DFT results

| Formula | Space group | Case | Theory | Remark | Result |
|---|---|---|---|---|---|
| AuCoSi2(100) surface | Pmn2_1 | 5.2-Å-thick slab | r2SCAN+rVV10 | - | average DOS within approximately ±0.2 eV of the Fermi level 0.448 states/eV per atom |
| Fe | Fm-3m | (001) surface, 18.7 Å film | r²SCAN | doubtful | average DOS within approximately ±0.2 eV of the Fermi level 1.754 states/eV per atom |
| NiAl | - | (110) film, about 8 Å thick, with Ge for the outermost Al | GGA-PBE | - | average DOS within approximately ±0.2 eV of the Fermi level 0.556 states/eV per atom |
| GeIn2Te4 | R-3m | - | LDA | doubtful: the result may owe much to the strain of another method's geometry | average DOS within approximately ±0.2 eV of the Fermi level 0.252 states/eV per atom |
| NiSi2P3 | Imm2 | - | r²SCAN | - | average DOS within approximately ±0.2 eV of the Fermi level 0.218 states/eV per atom |
| TiMoN | I41md | - | GGA-PBE | - | average DOS within approximately ±0.2 eV of the Fermi level 0.817 states/eV per atom |
| NiPdSi4(11-20) surface | R-3m | 5.9-Å-thick slab | GGA-PBEsol | - | average DOS within approximately ±0.2 eV of the Fermi level 0.467 states/eV per atom |
| NaFeO2 | R-3m | (11-20) surface, 7.1 Å film | LDA | doubtful | average DOS within approximately ±0.2 eV of the Fermi level 0.704 states/eV per atom; spin polarisation near the Fermi level -58.06 % |